Calculations on Pr$_{2}$SeS$_{2}$ (space group Pnma) (temperature: 300, doping: 20) with r²SCAN's bands with HSE06's correction to the gap (without spin-orbit coupling) (remark: 4f levels left out) yield a computed band gap of the bands used, negative for an overlap of 1.18 eV.